Simulation summary

formula; symmetry; system; experiment; theory; result
LiMnAlH₇; P1; spin-restricted; -; DFT (r2SCAN); "D_calc 1.78 g cm⁻³; cohesive energy of the solid 2.60 eV/atom"
Sc₂Hf₅O₁₃; C2/m; -; -; DFT (PBE); "D_calc 6.99 g cm⁻³; signed distance to the hull of all other phases (positive above) 47 meV atom⁻¹; cohesive energy of the solid 7.49 eV/atom"
Pt₂Cu₃Al₃; Pn3̄m; -; -; DFT (r2SCAN); "D_calc 10.24 g cm⁻³; signed distance to the hull of all other phases (positive above) 90 meV atom⁻¹; cohesive energy of the solid 4.81 eV/atom; DOS at the Fermi level 0.28 per eV per atom"
Gd₃Mg₂Au₅; R3̄m; -; -; r2SCAN+rVV10; "D_calc 11.75 g cm⁻³; signed distance to the hull of all other phases (positive above) 12 meV atom⁻¹; cohesive energy of the solid 4.31 eV/atom; DOS at the Fermi level 0.51 per eV per atom"
Li₁₁Sb₂N₇; P1; -; -; r2SCAN+rVV10; "D_calc 3.38 g cm⁻³; cohesive energy of the solid 3.33 eV/atom"
OsSi; Pm-3m; -; density 13.98 g/cm³ (CsCl type); DFT (PBE); "D_calc 14.00 g cm⁻³; cohesive energy of the solid 6.81 eV/atom; DOS at the Fermi level 0.15 per eV per atom"
LaNi₂Zn; R3̄m; -; -; DFT (PBE); "D_calc 8.02 g cm⁻³; signed distance to the hull of all other phases (positive above) 21 meV atom⁻¹; cohesive energy of the solid 4.06 eV/atom; DOS at the Fermi level 0.57 per eV per atom"
Pb₂YAgSe₄; Cmmm; -; -; DFT (r2SCAN); "D_calc 7.11 g cm⁻³; signed distance to the hull of all other phases (positive above) 51 meV atom⁻¹; cohesive energy of the solid 3.85 eV/atom"
BaNi₂Sb₂; C2/m; -; -; r2SCAN+rVV10; "D_calc 7.30 g cm⁻³; cohesive energy of the solid 4.14 eV/atom; DOS at the Fermi level 0.634 per eV per atom"
CoBe4Al; F-43m; -; -; DFT (r2SCAN); "D_calc 3.87 g cm⁻³; signed distance to the hull of all other phases (positive above) -139 meV atom⁻¹; cohesive energy of the solid 4.25 eV/atom"
hexagonal iron(II) selenide; P6₃/mmc; -; "density 6.7 g/cm³ (hexagonal, 298 K); FeSe (P4/nmm): cohesive energy 707 kJ/mol (heats of formation)"; DFT (r2SCAN); "D_calc 6.33 g cm⁻³; cohesive energy of the solid 3.86 eV/atom; DOS at the Fermi level 0.642 per eV per atom"
sodium hydrogen difluoride (NaHF₂); P6₃/mmc; -; NaHF2 (R-3m): density 2.14 g/cm³; rev-vdW-DF2; "D_calc 1.80 g cm⁻³; signed distance to the hull of all other phases (positive above) 261 meV atom⁻¹"
Fe₂OBr₄; C2/m; -; -; PBE+U; D_calc 2.83 g cm⁻³
RaBaTe4; I422; -; -; r2SCAN+rVV10; "D_calc 6.05 g cm⁻³; signed distance to the hull of all other phases (positive above) 15 meV atom⁻¹; cohesive energy of the solid 3.71 eV/atom"
GdHSe; P-6m2; -; -; DFT (PBE); "D_calc 7.60 g cm⁻³; signed distance to the hull of all other phases (positive above) -131 meV atom⁻¹; cohesive energy of the solid 4.31 eV/atom"
Li3Co2Ge2; R-3m; -; -; DFT (r2SCAN); "D_calc 5.28 g cm⁻³; signed distance to the hull of all other phases (positive above) 26 meV atom⁻¹; cohesive energy of the solid 3.37 eV/atom; DOS at the Fermi level 0.35 per eV per atom"
Zr₆VPb; Pm3̄; -; -; DFT (PBE); "D_calc 7.57 g cm⁻³; signed distance to the hull of all other phases (positive above) 93 meV atom⁻¹; cohesive energy of the solid 5.68 eV/atom; DOS at the Fermi level 1.45 per eV per atom"
costibite cobalt antimony sulfide; -; -; density 6.89 g/cm³ (costibite, calculated from X-ray cell); DFT (PBE); "D_calc 6.83 g cm⁻³; signed distance to the hull of all other phases (positive above) 12 meV atom⁻¹; cohesive energy of the solid 3.94 eV/atom; DOS at the Fermi level 0.15 per eV per atom"
Sc7Co2Te2; Imm2; no spin; -; DFT (r2SCAN); "D_calc 4.88 g cm⁻³; cohesive energy of the solid 4.42 eV/atom; DOS at the Fermi level 0.765 per eV per atom"
CsNbMoO₆; Ima2; -; -; DFT (r2SCAN); "D_calc 4.83 g cm⁻³; signed distance to the hull of all other phases (positive above) -24 meV atom⁻¹; cohesive energy of the solid 5.84 eV/atom"
Na₂HgSnSe₄; Pmn2₁; -; -; DFT (r2SCAN); "D_calc 4.54 g cm⁻³; signed distance to the hull of all other phases (positive above) 18 meV atom⁻¹; cohesive energy of the solid 2.74 eV/atom"
ThNiAsN; P4/nmm; -; -; DFT (r2SCAN); "D_calc 9.16 g cm⁻³; signed distance to the hull of all other phases (positive above) -120 meV atom⁻¹; cohesive energy of the solid 5.86 eV/atom; DOS at the Fermi level 0.38 per eV per atom"
NdTaS₃; Pma2; -; -; DFT (PBE); "D_calc 6.72 g cm⁻³; signed distance to the hull of all other phases (positive above) 41 meV atom⁻¹; DOS at the Fermi level 0.14 per eV per atom"
FeAu₃Cl₆; R3̄; -; -; r2SCAN+rVV10; "D_calc 6.25 g cm⁻³; signed distance to the hull of all other phases (positive above) 17 meV atom⁻¹; cohesive energy of the solid 3.06 eV/atom"
RaZnSbAs; P4/nmm; -; -; DFT (r2SCAN); "D_calc 7.00 g cm⁻³; signed distance to the hull of all other phases (positive above) 26 meV atom⁻¹; cohesive energy of the solid 2.85 eV/atom; DOS at the Fermi level 0.12 per eV per atom"
Eu2Mn2S3I2; P-3m1; -; -; DFT (PBE); "D_calc 4.49 g cm⁻³; cohesive energy of the solid 3.76 eV/atom; DOS at the Fermi level 0.781 per eV per atom"
Li₇NdC₂; P4/mmm; -; -; r2SCAN+rVV10; "D_calc 1.76 g cm⁻³; signed distance to the hull of all other phases (positive above) 70 meV atom⁻¹; DOS at the Fermi level 0.38 per eV per atom"
CaFeF6; C2; -; -; r2SCAN+U; D_calc 3.17 g cm⁻³
BeWN2; R3m; -; -; DFT (r2SCAN); "D_calc 10.34 g cm⁻³; signed distance to the hull of all other phases (positive above) -91 meV atom⁻¹; cohesive energy of the solid 6.25 eV/atom"
Ti₇Fe₉Al₂; P3̄m1; -; -; DFT (r2SCAN); "D_calc 6.62 g cm⁻³; signed distance to the hull of all other phases (positive above) 30 meV atom⁻¹; cohesive energy of the solid 4.81 eV/atom; DOS at the Fermi level 0.31 per eV per atom"
MgAu₂Ga; Fm3̄m; -; -; DFT (PBE); "D_calc 11.45 g cm⁻³; signed distance to the hull of all other phases (positive above) 45 meV atom⁻¹; cohesive energy of the solid 2.94 eV/atom; DOS at the Fermi level 0.30 per eV per atom"
sodium nitride (Na₃N); P6/mmm; -; -; DFT (r2SCAN); "D_calc 1.73 g cm⁻³; signed distance to the hull of all other phases (positive above) 262 meV atom⁻¹; cohesive energy of the solid 1.80 eV/atom; DOS at the Fermi level 0.05 per eV per atom"